Simulation summary

Compound  Case  Theory  Remark  C_Q (e²qQ/h) of ¹⁷O [MHz]  η (EFG)
a-InGaZnO4 (low density, 5.53 g/cc)  O atom (bonded to 1 Ga and 2 Zn; 2.87 Å from the defect) at an O vacancy holding one H (charge -1; as H on metal; the missing O was bonded to 2 In and 1 Ga; nearest metals Ga at 2.0 Å, In at 2.6 Å, In at 2.9 Å, Ga at 2.9 Å and Zn at 3.3 Å)  r2SCAN meta-GGA  such values missed their lab check; a learned potential made the glass; metals trap two of the electrons, and in HSE06 such forms are almost never as stable as charge +1  3.75  0.34